Simulation summary

Q: What does PET-OMat-S (machine-learned potential) give for VCuIn2 (P4/mmm)?
A: The volume is 17.3 Å³ per atom.

Q: What does SevenNet-0 (machine-learned potential) give for Hf<sub>3</sub>ZrNi<sub>4</sub>Ga<sub>2</sub>Sb<sub>2</sub> (C2) (ε_[001] = +2.4%, uniaxial)?
A: The energy relative to the unstrained cell is 3.942 meV/atom and the uniaxial stress, positive in tension is 2.786 GPa.

Task: estimate the DFT-PBEsol result for FeSbSe (P2<sub>1</sub>/c) ((001) in-plane biaxial strain of +2.4%).
Answer: mean electron mass 0.78 electron masses

Q: What does DFT-PBEsol give for Y<sub>2</sub>Sc<sub>6</sub>SbAs<sub>7</sub> (Imm2)?
A: The energy of formation is -1.36 eV per atom.

Q: What does r²SCAN+D4 give for C3H5NSe2 (P-1) (on the lattice of C3H5NS2)?
A: The theoretical band gap is 2.33 eV.

Q: What does DFT-r2SCAN give for BaGeBr<sub>6</sub> (Fm-3m)?
A: The energy of formation is -1.20 eV per atom.

Q: What does DFT-PBEsol give for Sc<sub>4</sub>PtNi<sub>2</sub>Sn (R-3m)?
A: The volume is 17.4 Å³ per atom.

Task: estimate the PET-OMat-S (machine-learned potential) result for Li<sub>2</sub>SnGeS<sub>4</sub> (Cm).
Answer: lowest optical phonon at the zone centre (negative if imaginary) 64.30 cm⁻¹

Task: estimate the DFT (LDA) result for CaPb2Te3 (P-3m1) (on the lattice of SrPb2Te3).
Answer: theoretical smallest direct gap 1.070 eV

Q: What does DFT-PBEsol give for Y<sub>2</sub>AuPd<sub>3</sub> (P4mm) (ε_[100] = +1%, uniaxial)?
A: The theoretical band gap is 0.00 eV.

Task: estimate the PET-OMat-S (machine-learned potential) result for MnPtNiGa (F-43m).
Answer: elastic constant C11 122.6 GPa, elastic constant C12 179.9 GPa and elastic constant C44 78.40 GPa

Task: estimate the MACE-MPA-0+D3(BJ) (machine-learned potential) result for C<sub>4</sub>H<sub>10</sub>Br<sub>2</sub>CuN<sub>10</sub> (P-1) (under 4 GPa).
Answer: lowest optical phonon at the zone centre (negative if imaginary) 57.51 cm⁻¹